crystal  case  method  d(COM–sheet mid-plane) [Å]  COM-to-defect-center distance projected onto the sheet plane [Å]  acute angle between the molecule's axis and the sheet's normal [degrees]  net charge of the molecule from Bader analysis [e]  shortest interatomic distance between the molecule's nitrogen and the sheet's oxygen [Å]  intramolecular N–N distance [Å]
one N2 molecule on free-standing graphene with a 16-atom hole (four rings, fused as in pyrene) whose 10 rim atoms are replaced by O  noncovalently adsorbed  r2SCAN+rVV10  0.07  1.30  1  0.00  3.35  1.098